Simulation summary

[r²SCAN with half a core hole] amorphous indium zinc oxide with an atomic In:Zn ratio of 1:3, O atom (neighbours Zn at 2.01 Å (which has 4 O), Zn at 2.02 Å (4 O), In at 2.17 Å (5 O), In at 2.36 Å (5 O); 2.58 Å from the defect) at an O vacancy (charge +2; the missing O was bonded to 2 In and 2 Zn; nearest metals In at 2.4 Å, In at 2.5 Å, Zn at 2.5 Å, Zn at 2.9 Å and Zn at 2.9 Å), 1 eV broadening, energy scale calibrated to ZnO's measured peak (remark: not checked against measurements; a learned potential made the glass): O K-edge absorption intensity at the top of peak 1 of 3 (as a cross section) = 1.15 Mb, maximum cross-section σ_max of O K-edge absorption peak 2 of 3 = 1.14 Mb, absolute height of the 3rd of 3 oxygen K-edge absorption peaks = 0.45 Mb
[r²SCAN with half a core hole] low-density non-crystalline InGaZnO4 (mass density 5.24 g/cm³), O atom (neighbours Ga at 1.86 Å (which has 3 O), In at 2.12 Å (5 O), In at 2.19 Å (5 O); 3.13 Å from the defect) at an O vacancy (charge 0; the missing O was bonded to 1 In, 1 Ga and 2 Zn; nearest metals Ga at 1.5 Å, In at 1.9 Å, Zn at 2.4 Å, Zn at 2.5 Å and Zn at 3.6 Å), 1 eV broadening, energy scale calibrated to ZnO's measured peak (remark: not checked against measurements; a learned potential made the glass): O K-edge absorption intensity at the top of peak 1 of 4 (as a cross section) = 1.00 Mb, maximum cross-section σ_max of O K-edge absorption peak 2 of 4 = 0.78 Mb, absolute height of the 3rd of 4 oxygen K-edge absorption peaks = 0.76 Mb, oxygen K-edge X-ray absorption cross section at peak 4 of 4 = 0.82 Mb
[r²SCAN with half a core hole] amorphous indium gallium oxide with an atomic In:Ga ratio of 1:2, O atom (neighbours Ga at 1.78 Å (which has 4 O), Ga at 1.79 Å (4 O); 3.12 Å from the defect) at an O vacancy (charge +2; the missing O was bonded to 2 In and 1 Ga; nearest metals In at 2.2 Å, In at 2.3 Å, Ga at 2.8 Å, Ga at 3.3 Å and Ga at 3.5 Å), 1 eV broadening, energy scale calibrated to ZnO's measured peak (remark: not checked against measurements; a learned potential made the glass; includes a lasting rearrangement of the glass): O K-edge absorption intensity at the top of peak 1 of 3 (as a cross section) = 1.18 Mb, maximum cross-section σ_max of O K-edge absorption peak 2 of 3 = 0.96 Mb, absolute height of the 3rd of 3 oxygen K-edge absorption peaks = 0.50 Mb
[r²SCAN with a full core hole] amorphous indium gallium oxide with an atomic In:Ga ratio of 1:1, O atom (neighbours Ga at 1.86 Å (which has 5 O), In at 2.07 Å (4 O), In at 2.16 Å (5 O); 2.78 Å from the defect) at an O vacancy (charge 0; the missing O was bonded to 3 In and 1 Ga; nearest metals Ga at 1.6 Å, In at 2.1 Å, In at 2.3 Å, In at 2.6 Å and In at 3.2 Å), 1 eV broadening, energy scale calibrated to ZnO's measured peak (remark: not checked against measurements; a learned potential made the glass): O K-edge absorption intensity at the top of peak 1 of 2 (as a cross section) = 0.87 Mb, maximum cross-section σ_max of O K-edge absorption peak 2 of 2 = 0.89 Mb